DFT results

Formula; Symmetry; Case; Method; Remark; Isotropic ²⁷Al HFCC [MHz]; Axial part b of the aluminum-27 hyperfine interaction (A∥ = A_iso + 2b) [MHz]
wurtzite AlN; P6₃mc; Zr-Zr pair (Zr_Al–Zr_Al), charge -1, spin 1/2, about Cs symmetry, nucleus: Al with 4 N at 1.87 to 1.89 Å, 2.82 Å from the atom with the most spin, mean of 2 alike; DD-PBE0 on HSE06 geometries; the isotropic part lacks core polarization; 1.35; 1.92